Computed values

compound, symmetry, system, theory, remark, "effective phonon energy (charge 0, along the 0/-1 configuration coordinate) [meV]", "relaxation energy (charge -1, from the geometry of charge 0) [eV]", "Huang Rhys factor (charge -1, from the geometry of charge 0)", "effective phonon energy (charge -1, along the 0/-1 configuration coordinate) [meV]", emission width at 0 K (electron capture at charge 0) [eV]
beta-silicon nitride, P6_3/m, "Al replacing Si (AlSi), net magnetization 1 μB (q = 0), 0 μB (q = -1)", r2SCAN, such values missed their lab check, 41, 0.43, 4.7, 71, 0.54